First-principles data

With r²SCAN, we obtain for Mn<sub>6</sub>AlGe in Cmmm, no. 65 a formation energy of -0.17 eV per atom.
With r²SCAN, we obtain for Mn3O4 in I41/amd a formation energy of -2.08 eV per atom. In experiments on it, the formation enthalpy is -1386 kJ/mol (298 K).
Calculations on HfSiO4 in I41/amd with HSE06 yield a theoretical least direct gap of 7.61 eV, a density of 6.94 g/cm³ and an energy above competing phases of -22 meV/atom. Experiment gives it a density of 7 g/cm³ (tetragonal, 298 K).
With the study of doping limits (r²SCAN, against HSE06's band edges), we obtain for ErAgTe<sub>2</sub> in P3m1, no. 156 a n-type doping limit below the conduction-band bottom of 1.22 eV, a p-type doping limit above the valence-band top of 0.15 eV and a lower doping limit of 0.15 eV.
Calculations on SrLaO<sub>2</sub>(O<sub>2</sub>) in Cm, no. 8 with r²SCAN+rVV10 (remark: the magnetic order is undecided) yield a largest atomic moment of 0.31 μB, a magnetisation of 0.12 T and a lead of parallel spins over the best other order of 0.0 meV per magnetic atom.
Calculations on Tb3GaS2 in I4/mmm (no spin) with HSE06 yield a volume of 22.9 Å³ per atom.
With GW (G0W0@r²SCAN), we obtain for Y16Zr15TiO56 in R-3m (start: r²SCAN) a theoretical band gap of 4.91 eV.
With HSE06, we obtain for Ni16Ti7RuO32 in P-43m a formation energy of -2.09 eV per atom.
With r²SCAN, we obtain for the (11-20) face of TlHg<sub>4</sub>Se<sub>5</sub> in R3m, no. 160 an adsorption energy of H by r2SCAN of 0.279 eV, an adsorption energy of CO by r2SCAN of -0.11 eV and an adsorption energy of H less that of CO by r2SCAN of 0.39 eV.
Calculations on Pd<sub>3</sub>Pt<sub>2</sub>Sb in Cmmm, no. 65 with r²SCAN yield a volume of 15.8 Å³ per atom.
Calculations on rock-salt GaN with r²SCAN yield a density of 7.42 g/cm³, an energy above competing phases of 475 meV/atom and a cohesive energy of 3.99 eV/atom. In experiments on GaN (P63mc), the cohesive energy is 901 kJ/mol (heats of formation). In experiments on GaN (zincblende, wurtzite), the density is 6.1 g/cm³ (300 K).
With r²SCAN+rVV10, we obtain for CaEu2Zn in P4/mmm a largest atomic moment of 6.95 μB, a magnetisation of 0.00 T, a size of the spin polarisation at Fermi level of 0.00 % and a lead of parallel spins over the best other order of -50 meV per magnetic atom.